gas-phase electron-impact dissociative ionization GaH₂(NH₂) + e⁻ → H⁺ + GaH(NH₂) + 2e⁻; CCSD(T)//ωB97X-D3(BJ) (remark: not checked against measurements); 0 K thermochemical threshold energy: 17.11 eV